DFT results

When the Gd2S3-type O$_3$Y$_2$ (100) surface (Pnma, orthorhombic) (O termination above 2 O, from the bulk band edges) is calculated with HSE06, the E$_{vac}$ − E$_{VBM}$ is 7.11 eV. When a self-trapped hole in C$_{12}$H$_{12}$CdCl$_2$N$_2$O$_2$ (P$\bar{1}$, triclinic) is calculated with r²SCAN+rVV10, the energy gain upon self-trapping is 0.20 eV, the trap level above the valence band edge is 0.64 eV, the lattice deformation energy is 0.44 eV and the migration barrier is 0.09 eV.